r2SCAN-D4/SMD//B3LYP-D4 with no outer waters run on [Pd(H2O)4]²⁺(aq) + NH2OH(aq) ⇌ [Pd(NH2OH)(H2O)3]²⁺(aq) + H2O, ligand, in any protonation state: hydroxylamine (remark: the same calculation in ωB97M-V/SMD missed its lab check; the method's mean absolute error on like measurements is 8.8 log units) finished: lg K for complex formation at 25 °C = 14.2
ωB97M-V/C-PCM//B3LYP-D4 with no outer waters run on complexation reaction [Bi(H2O)8]³⁺ + C2H8N2 = [Bi(C2H8N2)(H2O)5]³⁺ + 3 H2O in water, ligand, in any protonation state: ethylenediamine (remark: the same calculation in ωB97M-V/SMD missed its lab check) finished: lg K for complex formation at 25 °C = 16.3
r2SCAN-D4/SMD//B3LYP-D4 with 12 explicit outer waters run on aqueous equilibrium [Ce(H2O)9]⁴⁺ + HO2⁻ ⇌ [Ce(HO2)(H2O)7]³⁺ + 2 H2O, ligand, in any protonation state: peroxide (remark: the same calculation in ωB97M-V/SMD missed its lab check; the method's mean absolute error on like measurements is 1.9 log units) finished: lg K for complex formation at 25 °C = 15.9
PBE0-D3(BJ)/SMD//B3LYP-D4 with no outer waters run on [Mn(H2O)6]²⁺(aq) + C3H4N2(aq) ⇌ [Mn(C3H4N2)(H2O)5]²⁺(aq) + H2O, ligand, in any protonation state: pyrazole (remark: the same calculation in ωB97M-V/SMD missed its lab check; the method's mean absolute error on like measurements is 8.8 log units) finished: lg K for complex formation at 25 °C = 1.9
ωB97M-V/SMD//B3LYP-D4 with 12 explicit outer waters run on the aqueous equilibrium [Cu(NO3)(H2O)5]⁺ + NO3⁻ ⇌ [Cu(NO3)2(H2O)4] + H2O, ligand, in any protonation state: nitrate (remark: this method missed its lab check; the method's mean absolute error on like measurements is 1.8 log units) finished: lg K for complex formation at 25 °C = 0.4, Δ_rG° at 25 °C = -2.1 kJ/mol
ωB97M-V/SMD//B3LYP-D4 with 12 explicit outer waters run on [Zn(H2O)6]²⁺(aq) + NH3(aq) ⇌ [Zn(NH3)(H2O)5]²⁺(aq) + H2O (remark: this method missed its lab check; the method's mean absolute error on like measurements is 1.8 log units) finished: lg K for complex formation at 25 °C = 5.2, Δ_rG° at 25 °C = -29.9 kJ/mol
r2SCAN-D4/SMD//B3LYP-D4 with no outer waters run on [Ru(H2O)6]²⁺ + NO3⁻ = [Ru(NO3)(H2O)5]⁺ + H2O (aqueous), ligand, in any protonation state: nitrate (remark: the same calculation in ωB97M-V/SMD missed its lab check; the method's mean absolute error on like measurements is 8.8 log units) finished: lg K for complex formation at 25 °C = 7.2
ωB97M-V/SMD//B3LYP-D4 with no outer waters run on aqueous-phase reaction of [Co(H2O2)(O2)(H2O)4]⁺ with HO2⁻ giving [Co(HO2)(H2O2)(O2)(H2O)3] + H2O, ligand, in any protonation state: peroxide (remark: this method missed its lab check; the method's mean absolute error on like measurements is 8.1 log units; a ligand is largely a radical, so the oxidation state is only formal) finished: lg K for complex formation at 25 °C = 10.5, Δ_rG° at 25 °C = -59.8 kJ/mol
LC-ωPBE-D3(BJ)/SMD//B3LYP-D4 with no outer waters run on reaction [Al(H2O)6]³⁺ + C3H5O3⁻ ⇌ [Al(C3H5O3)(H2O)4]²⁺ + 2 H2O in aqueous solution, ligand, in any protonation state: L-lactate (remark: the same calculation in ωB97M-V/SMD missed its lab check; the method's mean absolute error on like measurements is 8.8 log units) finished: lg K for complex formation at 25 °C = 13.1
PBE0-D3(BJ)/SMD//B3LYP-D4 with no outer waters run on reaction [Bi(H2O)8]³⁺ + C3H3N2⁻ ⇌ [Bi(C3H4N2)(OH)(H2O)5]²⁺ + 2 H2O in aqueous solution, ligand, in any protonation state: imidazole (remark: the same calculation in ωB97M-V/SMD missed its lab check; the method's mean absolute error on like measurements is 8.8 log units) finished: lg K for complex formation at 25 °C = 23.0
ωB97M-V/SMD//B3LYP-D4 with 12 explicit outer waters run on [Co(H2O)6]²⁺(aq) + CH4N2S(aq) ⇌ [Co(CH4N2S)(H2O)5]²⁺(aq) + H2O, ligand, in any protonation state: thiourea (remark: this method missed its lab check; the method's mean absolute error on like measurements is 1.8 log units; a structure keeps a stray imaginary mode) finished: lg K for complex formation at 25 °C = 0.0, Δ_rG° at 25 °C = 0.2 kJ/mol
ωB97M-V/SMD//B3LYP-D4 with 12 explicit outer waters run on conversion of [Pb(H2O)6]²⁺ to dissolved [Pb(C3H2O4)(H2O)3] in water with uptake of one C3H2O4²⁻ and loss of 3 H2O, ligand, in any protonation state: malonate (remark: this method missed its lab check; the method's mean absolute error on like measurements is 1.8 log units) finished: lg K for complex formation at 25 °C = 5.6, Δ_rG° at 25 °C = -32.0 kJ/mol
ωB97M-V/C-PCM//B3LYP-D4 with no outer waters run on the aqueous equilibrium [Ru(H2O)6]³⁺ + C6H5O⁻ ⇌ [Ru(C6H5O)(H2O)5]²⁺ + H2O, ligand, in any protonation state: phenolate (remark: the same calculation in ωB97M-V/SMD missed its lab check) finished: lg K for complex formation at 25 °C = 32.0
ωB97M-V/SMD//B3LYP-D4 with 12 explicit outer waters run on the aqueous equilibrium [Pd(H2O)4]²⁺ + C2O4²⁻ ⇌ [Pd(C2O4)(H2O)2] + 2 H2O, ligand, in any protonation state: oxalate (remark: this method missed its lab check; the method's mean absolute error on like measurements is 1.8 log units; a structure keeps a stray imaginary mode) finished: lg K for complex formation at 25 °C = 9.2, Δ_rG° at 25 °C = -52.5 kJ/mol
r2SCAN-D4/SMD//B3LYP-D4 with 12 explicit outer waters run on ligand exchange reaction [Au(H2O)4]³⁺ + CH2N5⁻ → [Au(CH3N5)(OH)(H2O)2]²⁺ + H2O in water, ligand, in any protonation state: 5-aminotetrazolate (remark: the same calculation in ωB97M-V/SMD missed its lab check; the method's mean absolute error on like measurements is 1.9 log units) finished: lg K for complex formation at 25 °C = 16.1
r2SCAN-D4/SMD//B3LYP-D4 with 12 explicit outer waters run on aqueous equilibrium [Ti(H2O)7]⁴⁺ + F⁻ ⇌ [TiF(H2O)5]³⁺ + 2 H2O (remark: the same calculation in ωB97M-V/SMD missed its lab check; the method's mean absolute error on like measurements is 1.9 log units) finished: lg K for complex formation at 25 °C = 16.0
ωB97M-V/SMD//B3LYP-D4 with 12 explicit outer waters plus a DLPNO-CCSD(T) correction found without them run on Cl⁻ coordination to aqueous [CoCl4(H2O)2]⁻ that releases H2O and forms [CoCl5(H2O)]²⁻ (remark: the same calculation in ωB97M-V/SMD missed its lab check; the method's mean absolute error on like measurements is 2.3 log units; a large T1 diagnostic; a closed shell was kept, though an open one is lower; a species may have a lower form) finished: lg K for complex formation at 25 °C = -5.0
LC-ωPBE-D3(BJ)/SMD//B3LYP-D4 with no outer waters run on the aqueous equilibrium [In(H2O)6]³⁺ + NCS⁻ ⇌ [In(NCS)(H2O)5]²⁺ + H2O, ligand, in any protonation state: thiocyanate (remark: the same calculation in ωB97M-V/SMD missed its lab check; the method's mean absolute error on like measurements is 8.8 log units) finished: lg K for complex formation at 25 °C = 9.8
ωB97M-V/SMD//B3LYP-D4 with no outer waters run on displacement of 2 H2O from aqueous [Al(H2O)6]³⁺ by one C4H4O6²⁻ ion to form [Al(C4H4O6)(H2O)4]⁺, ligand, in any protonation state: L-tartrate (remark: this method missed its lab check; the method's mean absolute error on like measurements is 8.1 log units) finished: lg K for complex formation at 25 °C = 19.7, Δ_rG° at 25 °C = -112.2 kJ/mol
ωB97M-V/C-PCM//B3LYP-D4 with no outer waters run on [Cu(H2O)6]²⁺(aq) + C2H3N3(aq) ⇌ [Cu(C2H3N3)(H2O)5]²⁺(aq) + H2O, ligand, in any protonation state: 1,2,4-triazole (remark: the same calculation in ωB97M-V/SMD missed its lab check) finished: lg K for complex formation at 25 °C = 6.0
PBE0-D3(BJ)/SMD//B3LYP-D4 with no outer waters run on solution equilibrium F^- + [Ru(H2O)6]^3+ <=> [RuF(H2O)5]^2+ + H2O with water as the solvent (remark: the same calculation in ωB97M-V/SMD missed its lab check; the method's mean absolute error on like measurements is 8.8 log units) finished: lg K for complex formation at 25 °C = 21.7
ωB97M-V/SMD//B3LYP-D4 with 12 explicit outer waters run on reaction [Fe(H2O)6]³⁺ + C6H5O3⁻ ⇌ [Fe(C6H5O3)(H2O)4]²⁺ + 2 H2O in aqueous solution, ligand, in any protonation state: maltolate (remark: this method missed its lab check; the method's mean absolute error on like measurements is 1.8 log units) finished: lg K for complex formation at 25 °C = 14.3, Δ_rG° at 25 °C = -81.5 kJ/mol
ωB97M-V/C-PCM//B3LYP-D4 with no outer waters run on [Cu(H2O)4]⁺ + I⁻ ⇌ [CuI(H2O)3] + H2O in water (remark: the same calculation in ωB97M-V/SMD missed its lab check) finished: lg K for complex formation at 25 °C = 7.7
ωB97M-V/C-PCM//B3LYP-D4 with no outer waters run on aqueous equilibrium [Ni(H2O)6]²⁺ + P2O7⁴⁻ ⇌ [Ni(P2O7)(H2O)4]²⁻ + 2 H2O, ligand, in any protonation state: pyrophosphate (remark: the same calculation in ωB97M-V/SMD missed its lab check) finished: lg K for complex formation at 25 °C = 43.0
ωB97M-V/SMD//B3LYP-D4 with 12 explicit outer waters run on [Bi(NH3)5(H2O)3]³⁺ + NH3 ⇌ [Bi(NH3)6(H2O)2]³⁺ + H2O in water (remark: this method missed its lab check; the method's mean absolute error on like measurements is 1.8 log units) finished: lg K for complex formation at 25 °C = 1.7, Δ_rG° at 25 °C = -9.7 kJ/mol
PBE0-D3(BJ)/SMD//B3LYP-D4 with no outer waters run on the aqueous equilibrium [Bi(H2O)8]³⁺ + H3SiO4⁻ ⇌ [Bi(H3SiO4)(H2O)7]²⁺ + H2O, ligand, in any protonation state: silicate (remark: the same calculation in ωB97M-V/SMD missed its lab check; the method's mean absolute error on like measurements is 8.8 log units) finished: lg K for complex formation at 25 °C = 16.8
DLPNO-CCSD(T)/CBS//B3LYP-D4 plus ωB97M-V/SMD solvation with no outer waters run on conversion of [Zn(H2O)6]²⁺ to dissolved [Zn(C4H5NO4)(H2O)3] in water with uptake of one C4H5NO4²⁻ and loss of 3 H2O, ligand, in any protonation state: iminodiacetate (remark: the same calculation in ωB97M-V/SMD missed its lab check; the method's mean absolute error on like measurements is 9.5 log units) finished: lg K for complex formation at 25 °C = 21.8
PBE0-D3(BJ)/SMD//B3LYP-D4 with no outer waters run on [Ru(H2O)6]³⁺ + C5H5N ⇌ [Ru(C5H5N)(H2O)5]³⁺ + H2O in water, ligand, in any protonation state: pyridine (remark: the same calculation in ωB97M-V/SMD missed its lab check; the method's mean absolute error on like measurements is 8.8 log units) finished: lg K for complex formation at 25 °C = 10.8
PBE0-D3(BJ)/SMD//B3LYP-D4 with no outer waters run on Cl⁻ coordination to aqueous [BiCl4(H2O)2]⁻ that releases H2O and forms [BiCl5(H2O)]²⁻ (remark: the same calculation in ωB97M-V/SMD missed its lab check; the method's mean absolute error on like measurements is 8.8 log units) finished: lg K for complex formation at 25 °C = 5.2
PBE0-D3(BJ)/SMD//B3LYP-D4 with 12 explicit outer waters run on conversion of [Ni(H2O)6]²⁺ to dissolved [Ni(C4H5NO4)(H2O)3] in water with uptake of one C4H5NO4²⁻ and loss of 3 H2O, ligand, in any protonation state: L-aspartate (remark: the same calculation in ωB97M-V/SMD missed its lab check; the method's mean absolute error on like measurements is 2.2 log units) finished: lg K for complex formation at 25 °C = 15.2
ωB97M-V/C-PCM//B3LYP-D4 with no outer waters run on F⁻ coordination to aqueous [SbF4(H2O)]⁻ that releases H2O and forms [SbF5]²⁻ (remark: the same calculation in ωB97M-V/SMD missed its lab check) finished: lg K for complex formation at 25 °C = 8.8
ωB97M-V/SMD//B3LYP-D4 with 12 explicit outer waters run on [Co(H2O)6]²⁺ + C2H6O2 = [Co(C2H6O2)(H2O)4]²⁺ + 2 H2O (aqueous), ligand, in any protonation state: ethylene glycol (remark: this method missed its lab check; the method's mean absolute error on like measurements is 1.8 log units; a structure keeps a stray imaginary mode) finished: lg K for complex formation at 25 °C = 0.6, Δ_rG° at 25 °C = -3.6 kJ/mol